First-principles data

compound, symmetry, case, functional, remark, result
Hf_Mo in free-standing monolayer 2H-MoSe2, -, -, rev-vdW-DF2, such values missed their lab check, transition level above valence band (-1/-2) 1.32 eV; transition level below conduction band (-1/-2) 0.17 eV; transition level relative to the vacuum level (-1/-2) -4.21 eV
MoP, P-6m2, "WC-type structure, in tension along [2-1-10], other stresses relaxed", r²SCAN, not checked against measurements, engineering tensile strain at the peak stress 15 %
the gas-phase dissociation HfEtCl → HfCl + C2H5, -, -, CCSD(T)//ωB97X-D3(BJ), not checked against measurements; the spin-orbit correction may lower a closed shell slightly too much, bond dissociation energy at 0 K 2.93 eV
WOF4, I4, -, rev-vdW-DF2, not checked against measurements; has imaginary modes, harmonic enthalpy of formation at 298 K (from solid W and O2 gas at 1 bar and F2 gas at 1 bar) -2.669 eV/atom
a-InGaZnO4 at a low density of 4.75 g/cm³, -, "In atom (neighbours O at 2.03, 2.08, 2.10 and 2.44 Å; H at 1.78 Å; nearest metal Zn at 2.90 Å; 1.78 Å from the defect) at an O vacancy holding one H (charge +1; as H on metal; the missing O was bonded to 1 In, 1 Ga and 1 Zn; nearest metals Zn at 1.8 Å, Ga at 2.2 Å, In at 2.2 Å, Ga at 3.2 Å and Zn at 3.7 Å)", r²SCAN, "not checked against measurements; a learned potential made the glass; without the cell's charged background, about 0.2 eV higher per unit of positive charge; with the core hole its sign may differ", initial-state In 1s binding-energy shift (relative to its element's mean in the defect-free film) 0.36 eV; initial-state In 1s binding-energy shift (relative to the same atom without the defect) 0.26 eV
amorphous In-Ga-Zn-O (In:Ga:Zn = 1:1:2), -, "Zn atom (bonded to 4 O at 1.90 to 2.04 Å), defect-free, quenched sample 2", r²SCAN with semicore states, "such values missed their lab check; a learned potential made the glass; the sign means little, as η is near 1", quadrupole coupling C_Q of ⁶⁷Zn 17.7 MHz
SiH2Cl adsorbed on Ni/Si-terminated NiSi(111) precovered with 2.6 Si per nm², -, 1.16 nm² cell, rev-vdW-DF2, -, shortest bond from adsorbate Si to surface Si 2.35 Å; Si-H bond length within the adsorbate 1.49 Å; Si-Cl bond length within the adsorbate 2.08 Å
Mo(110) with one threefold-site O atom per two top-layer Mo atoms (2×1 periodicity), -, "Si atom (in C6H16NSi; bonded to 2 H and N, and to O of the surface) of reacted SiH3(NiPr2) (split into C6H16NSi (on O) and H (on Mo)), coverage 0.89 per nm²", r²SCAN+rVV10, other products may be lower, bond length Si-H 1.48 Å; bond length Si-N 1.69 Å; bond length Si-O (to the surface) 1.70 Å; height above the adsorbate-free surface's top heavy atom 1.9 Å
clean Si(001)-(2×1) under −1.5% biaxial strain, -, "reaction Al (second layer) + Si (top layer) → Al (top layer) + Si (second layer) (direct exchange between the top two layers; the two bonded atoms swap places directly, with no adatom or vacancy to help), 2.29 nm² cell", r²SCAN+rVV10, the reference surface relaxed to a lower form, zero-point correction to the activation barrier -0.05 eV; zero-point correction to the reaction energy 0.01 eV
polar orthorhombic (Pca21) ZrO2 with Sc on 6.25% of the cation sites and compensating vacancies on 1.56% of the O sites, -, "(111) film at -3% biaxial strain, one quasi-random Zr30Sc2O63 cell, uniform polarization reversal through the tetragonal structure", HSE06 on r²SCAN+rVV10 geometries, -, calculated band gap (at the transition state) 5.15 eV
GaAs, -, "hydrogen interstitial, in its lowest form at each charge", HSE06, -, "relaxation volume (charge +1, Fermi level at the valence band top) 13.1 Å³; relaxation volume (charge +1, Fermi level at the conduction band bottom) 32.0 Å³; slope of the formation energy with tensile biaxial strain in the (001) plane (charge +1, Fermi level at the valence band top) -68 meV/%; slope of the formation energy with tensile strain under uniaxial stress along [110] (charge +1, Fermi level at the valence band top, minimum over orientations) -47 meV/%; slope of the formation energy with tensile strain under uniaxial stress along [110] (charge +1, Fermi level at the valence band top, maximum over orientations) -20 meV/%"
a-InGaO (In:Ga = 3:1), -, "O atom (bonded to 2 In and 1 Ga; 3.09 Å from the defect) at interstitial H (charge -1; as H on metal; nearest metals Ga at 1.5 Å, Ga at 3.0 Å, In at 3.0 Å, Ga at 3.1 Å and Ga at 3.2 Å)", r²SCAN, "not checked against measurements; a learned potential made the glass; usually not the lowest form at this charge; without the cell's charged background, about 0.2 eV higher per unit of positive charge; with the core hole its sign may differ", initial-state O 1s binding-energy shift (relative to its element's mean in the defect-free film) 0.11 eV; initial-state O 1s binding-energy shift (relative to the same atom without the defect) 0.00 eV
a-GaZnO (Ga:Zn = 2:1), -, "O atom (of a hydroxyl; neighbours Ga at 2.00 Å (which has 3 O), Ga at 2.03 Å (5 O); H at 0.967 Å; 0.97 Å from the defect) at interstitial H (charge -1; as a hydroxyl; nearest metals Ga at 2.5 Å, Ga at 2.5 Å, Zn at 2.6 Å, Zn at 2.7 Å and Ga at 3.1 Å)", r²SCAN, "not checked against measurements; a learned potential made the glass; metals trap two of the electrons, and in HSE06 such forms are almost never as stable as charge +1; includes a lasting rearrangement of the glass; without the cell's charged background, about 0.2 eV higher per unit of positive charge; with the core hole its sign may differ", initial-state O 1s binding-energy shift (relative to its element's mean in the defect-free film) 0.13 eV; initial-state O 1s binding-energy shift (relative to the same atom without the defect) 0.88 eV
gas-phase ion-pair dissociation e⁻ + IrCl3 → IrCl2⁺ + Cl⁻ + e⁻, -, -, CCSD(T)//ωB97X-D3(BJ), not checked against measurements, thermochemical threshold energy at 0 K 8.85 eV
an isolated pair of neutral K and I atoms, -, "lowest electronic state found, spin-unrestricted", scalar-relativistic r²SCAN, -, net number of unpaired spins (1.3 Å apart) 2; net number of unpaired spins (1.4 Å apart) 0.00; net number of unpaired spins (1.5 Å apart) 0.00; net number of unpaired spins (1.6 Å apart) 0.00; net number of unpaired spins (1.8 Å apart) 0.00; net number of unpaired spins (2 Å apart) 0.00
hydroxylated α-Al2O3(0001) surface with 15.3 bridging OH groups per nm², -, "surface O atom (bonded to 2 Al, and to Hf of the adsorbate; level with the adsorbate-free surface's top heavy atom; one of 3 alike) beside the adsorbed product of the step O-H* + (O)2HfCl2* → (O)3HfCl* + HCl (earlier: HfCl4 binds at O-H and loses Cl as HCl, then the grafted group loses Cl as HCl to another O-H), coverage 0.73 per nm²", HSE06 ΔSCF on r²SCAN+rVV10 geometries, "its lab check passed, but had no case like this; the product may have lower forms", "core-level O 1s binding energy (from the vacuum level of the adsorbate-free surface, calibrated to one measured line) 534.28 eV; core-level O 1s binding-energy shift (relative to the substrate's own line) 0.13 eV"